DFT results

## Ta6W5Ga [Immm, no. 71]
r2SCAN results
Bader partial charge averaged over Ta sites: 0.72 e
Bader partial charge averaged over W sites: -0.75 e
Bader partial charge averaged over Ga sites: -0.54 e

## In3Se [Cmmm, no. 65]
r²SCAN+rVV10 results
Bader partial charge averaged over In sites: 0.31 e
Bader partial charge averaged over Se sites: -0.94 e

## Heusler ScPd2In [Fm-3m]
r2SCAN results
Bader partial charge averaged over Sc sites: 1.64 e
Bader partial charge averaged over Pd sites: -0.99 e
Bader partial charge averaged over In sites: 0.33 e

## C2H6O6Zn [P21/c, no. 14]
r²SCAN+rVV10 results
Bader partial charge averaged over Zn sites: 1.45 e
Bader partial charge averaged over H sites: 0.46 e
Bader partial charge averaged over C sites: 1.69 e
Bader partial charge averaged over O sites: -1.27 e

## Li2Sc2NpS6 [C2/m, no. 12]
r2SCAN results
Bader partial charge averaged over Li sites: 0.91 e
Bader partial charge averaged over Sc sites: 1.88 e
Bader partial charge averaged over Np sites: 2.03 e
Bader partial charge averaged over S sites: -1.27 e

## Cs2RbTlF4 [P2/m]
r2SCAN results
Bader partial charge averaged over Cs sites: 0.89 e
Bader partial charge averaged over Rb sites: 0.89 e
Bader partial charge averaged over Tl sites: 0.82 e
Bader partial charge averaged over F sites: -0.87 e

## RbHgBrCl2 [Cmcm, no. 63]
r²SCAN+rVV10 results
Bader partial charge averaged over Rb sites: 0.86 e
Bader partial charge averaged over Hg sites: 0.87 e
Bader partial charge averaged over Br sites: -0.58 e
Bader partial charge averaged over Cl sites: -0.58 e

## MnAg3Au12 [P4/mmm, no. 123]
r2SCAN results
Bader partial charge averaged over Mn sites: 1.10 e
Bader partial charge averaged over Ag sites: 0.29 e
Bader partial charge averaged over Au sites: -0.16 e